Simulation summary

Tl2AgCuBr5 [#36] by r2SCAN+U+rVV10 -> electric field gradient Vzz at Ag -1.41 ×10²¹ V/m², asymmetry parameter of the electric field gradient at Ag 0.63, electric field gradient Vzz at Cu -4.81 ×10²¹ V/m², asymmetry parameter of the electric field gradient at Cu 0.30, magnitude of the Cu quadrupole coupling constant 25.6 MHz, maximum copper nuclear quadrupole resonance (NQR) frequency 13.0 MHz
BaSr2TiO5 [#71] by r2SCAN -> effective hole mass parallel to b 0.85 m₀, hole effective mass along [100] 7.8 m₀, hole effective mass along [001] 13 m₀
NiPd3Zn4 [#139] by r2SCAN -> unscreened Drude ħω_p 6.77 eV, smallest principal value of unscreened ħω_p 5.51 eV, energy of the lowest-lying plasmon 12.24 eV, −ε1/ε2 at 633 nm 0.51, solar absorptance of an opaque sample 33 %, visible light transmittance of a 10 nm film 33 %
lithium bisulfide [#26] by r2SCAN -> energy separation between the two highest valence bands 0.35 eV
Nb4N5 [#87] by r2SCAN -> lightness in the CIE L*a*b* color space 82, CIELAB a* -1, b* value 20, CIELAB chroma C* 20
NaCaAsO4 [Pnma] by r2SCAN -> occupation n_4s per As atom 0.5, barycentre of the filled part of the As 4s band referenced to the valence band edge Ev -7.42 eV, occupation n_4p per As atom 1.2, barycentre of the filled part of the As 4p band referenced to the valence band edge Ev -3.94 eV, occupation n_2p per O atom 5.1, barycentre of the filled part of the O 2p band referenced to the valence band edge Ev -1.66 eV
TiPt2Cu [#139] by r2SCAN -> interband imaginary permittivity ε″ at 0.5 eV 3.7, interband imaginary permittivity ε″ at 0.75 eV 7.3, interband imaginary permittivity ε″ at 1 eV 15, interband imaginary permittivity ε″ at 1.25 eV 27, interband imaginary permittivity ε″ at 1.5 eV 30, interband imaginary permittivity ε″ at 2 eV 30
C16H24Mn2N2O10 [P-1] by r2SCAN+rVV10 -> me* (7° from [110]) 2.1 m₀, me* (21° from [1−10]) 5.7 m₀, electron effective mass at 9° from the normal to the ab plane 25 m₀